(001)-oriented Cd2InBi5 surface (space group Cm); r²SCAN+rVV10; surface energy per unit area: 0.50 J m⁻²
(101)-oriented YRhO3 surface (space group Pnma); r2SCAN (remark: may be polar); surface energy per unit area: 2.00 J m⁻²
(001)-oriented SrTiN2 surface (space group P4/nmm); r2SCAN; surface energy per unit area: 0.75 J m⁻²
(001)-oriented Co2ZnSi surface (space group P4/mmm), no spin; PBEsol; surface energy per unit area: 2.16 J m⁻²
(111)-oriented Pt5SnP surface (space group P4/mmm); r2SCAN (remark: perhaps lowered by a distortion); surface energy per unit area: 1.19 J m⁻²
Sr2GaO4 (space group I4/mmm), (110) surface; r2SCAN; surface energy per unit area: 0.67 J m⁻²
Zr2Ga3 (space group Fdd2), (111) surface; PBEsol; surface energy per unit area: 1.87 J m⁻²
(001)-oriented HfSeI surface (space group P42/mmc); r²SCAN+rVV10; surface energy per unit area: 0.35 J m⁻²